DFT results

crystal; symmetry; theory; remark; ΔE_f [eV/atom]; observed
MgCd5S4Se2; Pmm2; r2SCAN; -; -0.93; -
Cu4CdCaO6; Pmm2; MACE-MPA-0 (machine-learned potential); -; -1.16; -
PdZr2H2; I4/mmm; revTPSS; doubtful: it includes the strain energy of another functional's geometry; -0.58; -
CuAu2Si; P4/mmm; PBEsol+SOC; doubtful: it includes the strain energy of another functional's geometry; 0.03; -
MoTiSi2; Pmm2; HSE06; doubtful: it includes the strain energy of another functional's geometry; -0.41; -
Ag3ScMgCa; I4/mmm; LDA; doubtful: it includes the strain energy of another functional's geometry; -0.26; -
Sc2Te2S; R-3m; HSE06+D3(BJ); -; -1.68; -
GaY6Mg2Si3; I4mm; r2SCAN; -; -0.42; -
Rb5Cs3S4; Pm; SCAN; doubtful: it includes the strain energy of another functional's geometry; -1.21; -
Ag2Cu4La; I4/mmm; PET-OMAD-S (machine-learned potential); -; -0.03; -
ReMoSi; P-62m; TPSS; -; -0.25; -
La2CaSe3; P-3m1; LDA; -; -2.05; -
SnPd2Ti; P4/mmm; PBEsol; -; -0.58; -
Nb2Zr3HfN6; P-6m2; r2SCAN+SOC; -; -1.67; -
CsMgInBr2Cl4; C2; PET-OMat-S (machine-learned potential); -; -1.67; -
MoO3; P4/ncc; PBEsol; -; -1.96; MoO3 (orthorhombic MoO3 type, Pnma): formation enthalpy = -180.3 kcal/mol (298 K)